Calculated properties

| Compound | Space group | System | Theory | Remark | Result | expt. |
|---|---|---|---|---|---|---|
| SrPbMgO2ICl | Cm | - | r2SCAN | - | CBM effective mass 0.66 m₀ | - |
| IrPt2Ni | Pmmm | - | PBEsol+SOC | - | electronic density of states near the Fermi level (within about 0.2 eV) 1.540 states/eV per atom; maximum local spin moment 0.070 μ_B; maximum magnitude of the site-projected orbital moment 0.004 μ_B | - |
| KLiCdSe2 | P3m1 | - | PET-MAD-S 1.6 (machine-learned potential) | - | elastic tensor component C44 19.93 GPa; VRH Poisson's ratio 0.249; polycrystalline longitudinal elastic wave velocity v_l 3.762 km/s; shear sound speed (polycrystalline) 2.174 km/s; Debye temperature from elastic constants 242.0 K | - |
| ZnCd2Al3Bi3S3 | Cm | - | PBEsol | - | ΔE_f -0.3 eV atom⁻¹ | - |
| CdZn2Se2Te | P3m1 | - | HSE06 | - | CBM effective mass 0.11 m₀ | - |
| BaSrCoPdN | Imma | - | HSE06 | - | electronic density of states near the Fermi level (within about 0.4 eV) 0.326 states/eV per atom; highest Γ-point phonon frequency of the simulation cell 818.7 cm^-1 | - |
| CaLa2TiO6 | R-3 | - | GW (G₀W₀@PBE) | - | theoretical E_g (direct) 5.500 eV | - |
| Mg3Hf4Zr2 | P-1 | at 4 GPa | HSE06 | - | average volume per atom 22 Å³/atom | - |
| chalcopyrite CuGaSe2 | I-42d | uniaxially strained by +0.8% along [100] | DD-RSH-CAM | - | theoretical E_g (direct) 1.766 eV | unstrained CuGaSe2 (chalcopyrite, I-42d): band gap = 1.68 eV (300 K) |
| Ta2Ti2GeSi | P4mm | on the lattice of Zr2Ti2GeSi | r2SCAN | - | lowest optical-branch frequency at the BZ center (negative for an imaginary mode) -33.11 cm^-1 | - |
| MgLaAg2Zn2 | P-3m1 | - | r2SCAN+D3(BJ) | - | electronic density of states near the Fermi level (within about 0.2 eV) 0.635 states/eV per atom | - |
| BeZnTe2 | Pmc21 | - | r2SCAN | - | calculated density 5.363 g/cc; average nearest-neighbor distance ⟨d_NN⟩ 2.502 angstrom; unit cell dimension a 4.139 angstrom; b lattice parameter 7.201 angstrom; cell parameter along the c axis 6.847 angstrom; shortest distance between zinc and a neighbouring atom 2.627 angstrom | - |
| AlGa3PAsSb2 | Pm | - | r2SCAN+D4 | - | ΔE_f -0.3 eV atom⁻¹ | - |
| In3Sn2 | P-3m1 | - | MACE-MPA-0 (machine-learned potential) | - | elastic tensor component C44 13.22 GPa; VRH Poisson's ratio 0.385; polycrystalline longitudinal elastic wave velocity v_l 2.573 km/s; shear sound speed (polycrystalline) 1.113 km/s; Debye temperature from elastic constants 120.5 K | - |
| CsHgInBr6 | P312 | on the lattice of CsHgInCl6 | r2SCAN | - | average nearest-neighbor distance ⟨d_NN⟩ 2.746 angstrom; average nearest-neighbor distance at the 2-coordinate Br site 2.707 angstrom | - |
| Al2BP3 | Imm2 | +1.5% biaxial strain in the (001) plane | SOGGA11 | - | theoretical energy gap 0.4 eV | - |
| SnCdS2 | P-3m1 | - | PET-MAD-S 1.6 (machine-learned potential) | - | lowest optical-branch frequency at the BZ center (negative for an imaginary mode) 37.93 cm^-1 | - |
| Mg2GeSiSb4 | I-4 | - | r2SCAN | - | lowest optical-branch frequency at the BZ center (negative for an imaginary mode) 52.31 cm^-1 | - |
| Pt2Cu3Ag3 | Fmmm | - | rev-vdW-DF2 | - | electronic density of states near the Fermi level (within about 0.4 eV) 0.368 states/eV per atom | - |
| ZrTe | P-6m2 | +1.5% uniaxial strain along [11-20] | WC | without LO-TO splitting | highest-frequency Γ mode without LO–TO splitting 203 cm^-1 | - |
| orthorhombic CuGeO3 | - | - | LDA | not the ground state | maximum local spin moment 0.000 μ_B | - |
| SrLa2Ga3 | P4/mmm | - | PBEsol | - | average volume per atom 26 Å³/atom | - |
| V3Rh5 | Amm2 | - | HSE12 | doubtful: the average over energy may be far from the value at the Fermi level itself, and can even change the other way | electronic density of states near the Fermi level (within about 0.2 eV) 0.521 states/eV per atom | - |
| YCu3Ga2 | Cmmm | - | LDA | doubtful: it includes the strain energy of another functional's geometry | ΔE_f -0.4 eV atom⁻¹ | - |